| crystal | method | remark | thermodynamic threshold (T = 0 K) [eV] |
|---|---|---|---|
| the gas-phase ion-pair formation e⁻ + ZnMe2(SMe2) → ZnMe(SMe2)⁺ + CH3⁻ + e⁻ | B2GP-PLYP-D3(BJ)//ωB97X-D3(BJ) | not checked against measurements | 8.07 |